Computed values

[PBE+D3(BJ)] BiI₃ (bismuth(III) iodide) (P3̄1m): Voigt–Reuss–Hill shear modulus = 6.08 GPa, Hill-averaged Young's modulus = 15.37 GPa, elastic stiffness c11 = 24.59 GPa, elastic stiffness c12 = 7.68 GPa, elastic stiffness c13 = 4.81 GPa
[MACE-MPA-0 (machine-learned potential)] Al₃As₂Sb (P3m1): Voigt–Reuss–Hill shear modulus = 29.27 GPa, Hill-averaged Young's modulus = 76.67 GPa, elastic stiffness c11 = 111.2 GPa, elastic stiffness c12 = 45.44 GPa, elastic stiffness c13 = 41.94 GPa, elastic stiffness c33 = 123.8 GPa
[PET-MAD-S 1.6 (machine-learned potential)] SiGe (R3): Voigt–Reuss–Hill shear modulus = 53.76 GPa, Hill-averaged Young's modulus = 128.4 GPa, elastic stiffness c11 = 154.1 GPa, elastic stiffness c12 = 35.93 GPa, elastic stiffness c13 = 35.78 GPa, elastic stiffness c33 = 113.7 GPa
[PET-MAD-S 1.6 (machine-learned potential)] ordered Ga₁.₅Al₁.₅N₂P (Cm): Voigt–Reuss–Hill shear modulus = 76.66 GPa, Hill-averaged Young's modulus = 196.0 GPa
[PET-OMAD-S (machine-learned potential)] PbGeSiN4 (I212121): Voigt–Reuss–Hill shear modulus = 60.91 GPa, Hill-averaged Young's modulus = 160.2 GPa, Poisson's ratio (Voigt–Reuss–Hill average) = 0.316, longitudinal sound velocity vl (polycrystalline) = 5.704 km s⁻¹, aggregate shear-wave velocity VS = 2.961 km s⁻¹, Debye temperature (elastic) = 425.9 K
[MACE-MPA-0 (machine-learned potential)] PdAl (Pm-3m), on the lattice of PdCu: Voigt–Reuss–Hill shear modulus = 49.01 GPa, Hill-averaged Young's modulus = 136.0 GPa, elastic stiffness c11 = 224.7 GPa, elastic stiffness c12 = 188.6 GPa, elastic stiffness c44 = 93.08 GPa, Poisson's ratio (Voigt–Reuss–Hill average) = 0.387
[PET-OMat-S (machine-learned potential)] FeGe₂SeTe₂ (P1) (remark: not the ground state): Voigt–Reuss–Hill shear modulus = 15.38 GPa, Hill-averaged Young's modulus = 39.35 GPa, Poisson's ratio (Voigt–Reuss–Hill average) = 0.279, longitudinal sound velocity vl (polycrystalline) = 2.917 km s⁻¹, aggregate shear-wave velocity VS = 1.615 km s⁻¹, Debye temperature (elastic) = 182.9 K
[DFT (r2SCAN)] Al₄C₄Th (I4/m): Voigt–Reuss–Hill shear modulus = 113.4 GPa, Hill-averaged Young's modulus = 279.0 GPa, elastic stiffness c11 = 331.0 GPa, elastic stiffness c12 = 92.27 GPa, elastic stiffness c13 = 77.10 GPa
[DFT (r2SCAN)] ordered In₀.₅Al₀.₅P₀.₅Sb₀.₅ (P3m1): Voigt–Reuss–Hill shear modulus = 32.15 GPa, Hill-averaged Young's modulus = 82.04 GPa, elastic stiffness c11 = 107.6 GPa, elastic stiffness c12 = 42.19 GPa, elastic stiffness c13 = 29.52 GPa
[PET-OMat-S (machine-learned potential)] Ag₂Al₂CoTi (Amm2) (remark: doubtful: it relaxed to a cell whose proportions differ from the given one's by over 8%): Voigt–Reuss–Hill shear modulus = 34.53 GPa, Hill-averaged Young's modulus = 94.01 GPa, Poisson's ratio (Voigt–Reuss–Hill average) = 0.361, longitudinal sound velocity vl (polycrystalline) = 4.831 km s⁻¹, aggregate shear-wave velocity VS = 2.251 km s⁻¹, Debye temperature (elastic) = 304.1 K
[PET-OMat-S (machine-learned potential)] Ir₃NiSi₈ (R3̄m): Voigt–Reuss–Hill shear modulus = 34.89 GPa, Hill-averaged Young's modulus = 97.88 GPa, elastic stiffness c11 = 208.6 GPa, elastic stiffness c12 = 128.9 GPa, elastic stiffness c13 = 156.6 GPa, elastic stiffness c33 = 218.5 GPa
[MACE-MPA-0 (machine-learned potential)] FeGa₄ (Im3̄m): Voigt–Reuss–Hill shear modulus = 63.64 GPa, Hill-averaged Young's modulus = 155.2 GPa, elastic stiffness c11 = 166.7 GPa, elastic stiffness c12 = 55.09 GPa, elastic stiffness c44 = 69.48 GPa, highest Γ-point phonon frequency of the simulation cell = 322.8 1/cm
[PET-OMat-S (machine-learned potential)] MgZnTe2 (P-4m2): Voigt–Reuss–Hill shear modulus = 16.24 GPa, Hill-averaged Young's modulus = 42.69 GPa, elastic stiffness c11 = 63.91 GPa, elastic stiffness c12 = 18.71 GPa, elastic stiffness c13 = 31.45 GPa, elastic stiffness c33 = 54.04 GPa
[PET-OMat-S (machine-learned potential)] TaZn₂ (Cmmm): Voigt–Reuss–Hill shear modulus = 78.88 GPa, Hill-averaged Young's modulus = 196.5 GPa
[DFT (LDA)] ordered Ga₀.₅Al₀.₅N (P3m1): Voigt–Reuss–Hill shear modulus = 118.2 GPa, Hill-averaged Young's modulus = 296.8 GPa, elastic stiffness c11 = 375.6 GPa, elastic stiffness c12 = 134.0 GPa, elastic stiffness c13 = 98.83 GPa
[MACE-MPA-0 (machine-learned potential)] O₈Si₂SnTi (Pmmm): Voigt–Reuss–Hill shear modulus = 121.9 GPa, Hill-averaged Young's modulus = 307.4 GPa
[vdW-DF-cx] B₃InN₄ (P4̄3m): Voigt–Reuss–Hill shear modulus = 150.1 GPa, Hill-averaged Young's modulus = 379.5 GPa, elastic stiffness c11 = 443.0 GPa, elastic stiffness c12 = 180.5 GPa, elastic stiffness c44 = 164.2 GPa
[DFT-PBE] ScInN2 (R-3m): Voigt–Reuss–Hill shear modulus = 100.0 GPa, Hill-averaged Young's modulus = 251.7 GPa, elastic stiffness c11 = 351.2 GPa, elastic stiffness c12 = 98.52 GPa, elastic stiffness c13 = 83.18 GPa
[PET-OMAD-S (machine-learned potential)] ordered Ta₀.₇₅Nb₀.₂₅W₀.₂₅Mo₀.₇₅ (Cmm2): Voigt–Reuss–Hill shear modulus = 62.60 GPa, Hill-averaged Young's modulus = 171.4 GPa
[MACE-MPA-0 (machine-learned potential)] ordered LiGaSi₀.₅Ge₁.₅O₆ (P1): Voigt–Reuss–Hill shear modulus = 38.22 GPa, Hill-averaged Young's modulus = 101.6 GPa, Poisson's ratio (Voigt–Reuss–Hill average) = 0.329, longitudinal sound velocity vl (polycrystalline) = 5.885 km s⁻¹, aggregate shear-wave velocity VS = 2.969 km s⁻¹, Debye temperature (elastic) = 441.4 K
[PET-MAD-S 1.6 (machine-learned potential)] cubic calcium titanium trioxide: Voigt–Reuss–Hill shear modulus = 113.5 GPa, Hill-averaged Young's modulus = 283.4 GPa, elastic stiffness c11 = 361.6 GPa, elastic stiffness c12 = 101.3 GPa, elastic stiffness c44 = 103.5 GPa, Poisson's ratio (Voigt–Reuss–Hill average) = 0.249; vs experiment: CaTiO3 (perovskite, Pnma): shear modulus = 104 GPa (isotropic aggregate value), Poisson's ratio = 0.25
[DFT-PBE] Cd2ZnTe3 (I-4m2): Voigt–Reuss–Hill shear modulus = 15.57 GPa, Hill-averaged Young's modulus = 41.06 GPa, elastic stiffness c11 = 61.95 GPa, elastic stiffness c12 = 19.40 GPa, elastic stiffness c13 = 31.23 GPa
[SevenNet-l3i5 (machine-learned potential)] ordered Na₀.₅Li₀.₅Ta₀.₅Nb₀.₅O₃ (R3): Voigt–Reuss–Hill shear modulus = 47.11 GPa, Hill-averaged Young's modulus = 120.1 GPa, elastic stiffness c11 = 164.4 GPa, elastic stiffness c12 = 45.91 GPa, elastic stiffness c13 = 49.70 GPa, elastic stiffness c33 = 179.4 GPa
[SevenNet-0 (machine-learned potential)] PbZnSeTe (R3m) (remark: doubtful: the cell is unstable against strain in DFT): Voigt–Reuss–Hill shear modulus = 6.36 GPa, Hill-averaged Young's modulus = 17.90 GPa, elastic stiffness c11 = 41.29 GPa, elastic stiffness c12 = 24.43 GPa, elastic stiffness c13 = 27.08 GPa, elastic stiffness c33 = 56.75 GPa